Calculated properties

Cr7Si [Pm-3] / AM05 / density of states within about 0.2 eV of the Fermi level 0.919 states/eV per atom
PbZnCe [P6_3/mmc] / HISS / density of states within about 0.2 eV of the Fermi level 0.966 states/eV per atom / spin polarisation near the Fermi level 48.17 % / largest spin moment on one atom 1.079 μB